Computed values

1. Mg6SnO8 [Fm-3m]: r2SCAN (remark: doubtful: the pseudopotential, basis or grid may have caused an error) electron effective mass 0.36 electron masses
2. TaAgO3 [Pm-3m]: LDA electron effective mass 0.32 electron masses
3. Ga2BPAs2 [Imm2]: TASK electron effective mass 0.29 electron masses
4. Tl2TeCl4Br2 [I4/mmm]: LAK electron effective mass 0.51 electron masses
5. CCl2F3I [Cmce]: rVV10 (remark: doubtful) electron effective mass 3.37 electron masses
6. C28H10F8S4 [P21/c]: rVV10 (remark: doubtful) electron effective mass 3.40 electron masses
7. CBr3F3Ge [C2/m], on the lattice of CCl3F3Ge: r2SCAN+D3(BJ)-ATM electron effective mass 1.43 electron masses
8. Al3In3P2As4 [P3m1], under biaxial strain of +1.5% in the (0001) plane: PBEsol+D3(BJ) electron effective mass 0.06 electron masses
9. MoMg3N4 [Pmn21], +1.5% biaxial (010) strain at constant perpendicular cell length: HSE06 (remark: doubtful) electron effective mass 2.42 electron masses
10. C4H6I2N2Zn [Cmcm], at 2 gigapascals: MS1 (remark: doubtful) electron effective mass 2.08 electron masses
11. PbCs2Br4 [C2/m]: PBEsol (remark: doubtful) electron effective mass 0.63 electron masses
12. HfO2 [P42/nmc], +1.6% uniaxial deformation along [110]: PBEsol (remark: doubtful: the result may have an error that comes from the set-up or the analysis) electron effective mass 0.78 electron masses
13. C10H2I2O2S2 [P21/c], at 1.5 gigapascals: HSE12 (remark: doubtful) electron effective mass 2.08 electron masses
14. SrSi4O9 [C2]: r2SCAN+rVV10 electron effective mass 0.60 electron masses
15. ordered Sn0.5Ge0.5Bi2Se4 [R3m]: PBEsol electron effective mass 0.25 electron masses
16. InAl2Cu4BS8 [C2], under biaxial strain of -1% in the (001) plane: PBEsol electron effective mass 0.22 electron masses
17. MoPbBa2O6 [C2/m]: LAK (remark: doubtful) electron effective mass 0.65 electron masses
18. ZnGa2Se4 [Fd-3m]: TASK electron effective mass 0.41 electron masses
19. La2Hf2O5Se2 [I4/mmm], -1.5% biaxial strain in the (001) plane: r2SCAN electron effective mass 0.56 electron masses
20. anti-K2NiF4-type Bi2Ca4O, +1.2% shear, axes [001] and [100]: r2SCAN electron effective mass 0.24 electron masses
21. NiSrO3 [P63mc]: PBEsol electron effective mass 1.50 electron masses
22. C2H12Ga2N2 [P21/c]: r2SCAN+D3(BJ) (remark: doubtful) electron effective mass 1.14 electron masses
23. PAuF6 [Fm-3m]: PBEsol electron effective mass 0.65 electron masses
24. C16H6Cl2N4 [P21/c]: rVV10 electron effective mass 2.29 electron masses
25. Ga2In4Se5S [P3m1], at 6 gigapascals: r2SCAN+D3(BJ) (remark: doubtful) electron effective mass 0.13 electron masses
26. C18H16Cl2N4O2Te2 [P-1]: rVV10 electron effective mass 1.66 electron masses
27. Sc2VPO8 [I-4m2], at 6 GPa: PBEsol electron effective mass 1.49 electron masses
28. perovskite ZnKF3 [Pm-3m]: r2SCAN electron effective mass 0.46 electron masses
29. wurtzite CdSe, +4.5% shear, axes [11-20] and [0001]: r2SCAN electron effective mass 0.10 electron masses; vs measured: unstrained CdSe (wurtzite, P63mc): electron mass 0.13 m_e (300 K)
30. BAl2P2As [P3m1]: PBEsol (remark: doubtful) electron effective mass 0.31 electron masses
31. PtO2, sheet, on the lattice of SnO2: optB88-vdW electron effective mass 3.02 electron masses
32. CSe2 [Pa-3], at 6 gigapascals: r2SCAN+rVV10 electron effective mass 1.34 electron masses